First-principles data

## Zn3Hg2MgS6 (#8)
PBEsol results
formation energy: -0.71 eV per atom